- LiC6H4O3N·H2O (P21/c): DD-r²SCANH difference between the lowest direct and fundamental band gaps (E_dir − Eg) in DD-r2SCANH 0.15 eV
- TlBO3 (Pnma): DD-r²SCANH with spin-orbit coupling difference between the lowest direct and fundamental band gaps (E_dir − Eg) in DD-r2SCANH 0.24 eV
- spinel magnesium indium selenide: DD-r²SCANH with spin-orbit coupling difference between the lowest direct and fundamental band gaps (E_dir − Eg) in DD-r2SCANH 0.00 eV
- GaIr2Ta2As (I-42d): DD-r²SCANH with spin-orbit coupling difference between the lowest direct and fundamental band gaps (E_dir − Eg) in DD-r2SCANH 0.00 eV
- K2SiAs2 (Ibam): DD-r²SCANH with spin-orbit coupling difference between the lowest direct and fundamental band gaps (E_dir − Eg) in DD-r2SCANH 0.33 eV
- ScSiSe3 (R-3): DD-r²SCANH with spin-orbit coupling difference between the lowest direct and fundamental band gaps (E_dir − Eg) in DD-r2SCANH 0.11 eV
- MgAlTaWN4 (Pmn21): DD-r²SCANH with spin-orbit coupling difference between the lowest direct and fundamental band gaps (E_dir − Eg) in DD-r2SCANH 0.57 eV
- GaNa2F5 (Cmcm): DD-r²SCANH with spin-orbit coupling difference between the lowest direct and fundamental band gaps (E_dir − Eg) in DD-r2SCANH 0.01 eV
- ZnS2 (Pa-3): DD-r²SCANH with spin-orbit coupling difference between the lowest direct and fundamental band gaps (E_dir − Eg) in DD-r2SCANH 0.25 eV
- Ti5Sc2O13 (Cmcm): DD-r²SCANH difference between the lowest direct and fundamental band gaps (E_dir − Eg) in DD-r2SCANH 0.18 eV
- GaYF6 (R-3): DD-r²SCANH with spin-orbit coupling difference between the lowest direct and fundamental band gaps (E_dir − Eg) in DD-r2SCANH 0.05 eV
- Ca2SrGeS4 (P3m1): DD-r²SCANH with spin-orbit coupling difference between the lowest direct and fundamental band gaps (E_dir − Eg) in DD-r2SCANH 0.00 eV